Computed values

alpha-quartz SiO2 (#154), O–Zr complex (O_{i}–Zr_{Si}), total spin moment of 1 μB in the -1 charge state and 0 μB in the -2 charge state, with a metastable structure in the -1 charge state; r2SCAN meta-GGA (remark: such barriers missed their lab check, and real ones can be far lower); classical capture barrier from the configuration-coordinate curves (electron capture at charge -1) 0.23 eV; Marcus capture barrier (electron capture at charge -1) 0.38 eV
ceria (CeO2) (#225), Sc dopant on a Ce site, total magnetic moment 1 μB for q = 0 and 0 μB for q = -1; r2SCAN meta-GGA (remark: such barriers missed their lab check, and real ones can be far lower); classical capture barrier from the configuration-coordinate curves (electron capture at charge 0) 0.16 eV
beta-Ga2O3 (#12), H–Fe complex (H_{i}–Fe_{Ga}), 6-coordinate Ga site, mean Ga–O bond length 2.00 Å, spin-only moments 4 μB (charge +2) and 5 μB (charge +1); DD-r2SCAN (remark: the pair isn't bound at some charges; the host also self-traps holes; from an extrapolated curve; such barriers missed their lab check, and real ones can be far lower); classical capture barrier from the configuration-coordinate curves (hole capture at charge +1) 0.05 eV; Marcus capture barrier (hole capture at charge +1) 0.06 eV
wurtzite ZnO (P63mc), Re on Zn's site, net spin 2 μB at charge +3 and 3 μB at charge +2; r2SCAN meta-GGA (remark: from an extrapolated curve; such barriers missed their lab check, and real ones can be far lower); classical capture barrier from the configuration-coordinate curves (electron capture at charge +3) 0.21 eV; Marcus capture barrier (electron capture at charge +3) 0.23 eV; Marcus capture barrier (hole capture at charge +2) 0.01 eV
bixbyite In2O3 (#206), N interstitial, total magnetic moment 2 μB for q = +1 and 1 μB for q = 0; HISS (remark: such barriers missed their lab check, and real ones can be far lower); classical capture barrier from the configuration-coordinate curves (electron capture at charge +1) 0.06 eV; Marcus capture barrier (electron capture at charge +1) 0.05 eV
cubic MgO (#225), Os dopant on a Mg site, total magnetic moment 0 μB for q = 0 and 1 μB for q = -1; HSE06 hybrid DFT (remark: from an extrapolated curve; such barriers missed their lab check, and real ones can be far lower); classical capture barrier from the configuration-coordinate curves (electron capture at charge 0) 0.44 eV; Marcus capture barrier (electron capture at charge 0) 0.43 eV
diamond cubic Si, Co–Zn complex (Co_{i}–Zn_{Si}), total magnetic moment 1 μB for q = 0 and 2 μB for q = -1; DD-r2SCAN (remark: the spin is unsure; the carrier changes its orbital on the way; from an extrapolated curve; such barriers missed their lab check, and real ones can be far lower); classical capture barrier from the configuration-coordinate curves (electron capture at charge 0) 1.05 eV
wurtzite GaN (#186), Li–Al complex (Li_{Ga}–Al_{Ga}), total magnetic moment 1 μB for q = -1 and 0 μB for q = -2; HSE06 hybrid DFT (remark: the carrier changes its orbital on the way; from an extrapolated curve; such barriers missed their lab check, and real ones can be far lower); classical capture barrier from the configuration-coordinate curves (hole capture at charge -2) 0.15 eV
4H-SiC (P63mc), P on C's site next to a vacancy of C, on the hexagonal site of C and the quasi-cubic site of C, net spin 0 μB at charge +1 and 1 μB at charge 0; r2SCAN meta-GGA (remark: one charge is never the lowest (negative U); from an extrapolated curve; such barriers missed their lab check, and real ones can be far lower); classical capture barrier from the configuration-coordinate curves (electron capture at charge +1) 0.05 eV; classical capture barrier from the configuration-coordinate curves (hole capture at charge 0) 0.73 eV
m-ZrO2, Au dopant on a Zr site, total spin moment of 1 μB in the -2 charge state and 0 μB in the -3 charge state, with a metastable structure in the -2 charge state; HISS (remark: it has rearranged away from the named sites; one vibration describes it poorly; the host also self-traps holes; such barriers missed their lab check, and real ones can be far lower); classical capture barrier from the configuration-coordinate curves (hole capture at charge -3) 1.88 eV; Marcus capture barrier (hole capture at charge -3) 0.48 eV
sapphire (Al2O3), Pt dopant on an Al site, total magnetic moment 1 μB for q = -2 and 0 μB for q = -3; DD-r2SCAN (remark: one charge is never the lowest (negative U); such barriers missed their lab check, and real ones can be far lower); classical capture barrier from the configuration-coordinate curves (electron capture at charge -2) 0.25 eV; Marcus capture barrier (electron capture at charge -2) 0.17 eV
HfZrO4 (Pc), F on O's site, on the O site with 1 Hf + 2 Zr neighbours at a mean 2.11 Å, net spin 0 μB at charge +1 and 1 μB at charge 0, in a metastable form at charge +1; HISS (remark: from an extrapolated curve; such barriers missed their lab check, and real ones can be far lower); classical capture barrier from the configuration-coordinate curves (electron capture at charge +1) 0.03 eV; Marcus capture barrier (electron capture at charge +1) 0.04 eV
monoclinic HfO2 (P21/c), Ba on Hf's site next to F on O's site, on the O site with 3 Hf neighbours at a mean 2.08 Å, net spin 1 μB at charge 0 and 0 μB at charge -1; HISS (remark: one charge is never the lowest (negative U); the host also self-traps holes; from an extrapolated curve; such barriers missed their lab check, and real ones can be far lower); classical capture barrier from the configuration-coordinate curves (hole capture at charge -1) 0.05 eV
wurtzite AlN (#186), vacancy–Si complex (V_{N}–Si_{Al}), total spin moment of 1 μB in the -1 charge state and 0 μB in the -2 charge state, with a metastable structure in the -1 charge state; HSE06 hybrid DFT (remark: one charge is never the lowest (negative U); such barriers missed their lab check, and real ones can be far lower); classical capture barrier from the configuration-coordinate curves (electron capture at charge -1) 0.00 eV; Marcus capture barrier (electron capture at charge -1) 0.00 eV
anatase TiO2, Zn dopant on a Ti site, total magnetic moment 2 μB for q = +2 and 1 μB for q = +1; HSE06 hybrid DFT (remark: the same atoms are lower as another defect; the carrier changes its orbital on the way; from an extrapolated curve; such barriers missed their lab check, and real ones can be far lower); classical capture barrier from the configuration-coordinate curves (electron capture at charge +2) 0.45 eV
rutile SnO2 (P42/mnm), Cr on Sn's site, net spin 2 μB at charge 0 and 3 μB at charge -1; HISS (remark: such barriers missed their lab check, and real ones can be far lower); classical capture barrier from the configuration-coordinate curves (electron capture at charge 0) 0.44 eV; Marcus capture barrier (electron capture at charge 0) 0.47 eV; classical capture barrier from the configuration-coordinate curves (hole capture at charge -1) 0.19 eV; Marcus capture barrier (hole capture at charge -1) 0.17 eV